Computed values

Task: estimate the transition-state theory on r2SCAN+rVV10 (no better than guessing on published processes) result for the initial uptake of RuO4 after the inhibitor 1,3-dimethylimidazol-2-ylidene (100 Pa; a full layer wherever it stays) on pristine Ru(0001) against a methylated amorphous SiO2 model of SiOCH bearing 2.8 Si-CH3 and 1.4 OH groups per nm² (under 10 Pa of precursor) (remark: this method missed its lab check on sticking probabilities; first steps on ideal surfaces, not a film's selectivity; one patch of a glass that a learned potential made; the slab may have a lower form; this approach missed its lab check on selectivity; uptake on Ru(0001) may be too high; uptake on SiOCH may be too low).
Answer: decadic logarithm of the uptake rate ratio r(Ru(0001))/r(SiOCH) at 150 °C 13.2, decadic logarithm of the uptake rate ratio r(Ru(0001))/r(SiOCH) at 250 °C 11.5 and decadic logarithm of the uptake rate ratio r(Ru(0001))/r(SiOCH) at 350 °C 10.2